Calculations on an Y substitutional on Si in β-silicon nitride (P6_3/m) (charge 0, spin 1/2, about Cs symmetry) with HSE yield a total nitrogen spin population of 1.00 electrons, a total silicon spin population of 0.00 electrons and a total yttrium spin population of -0.01 electrons.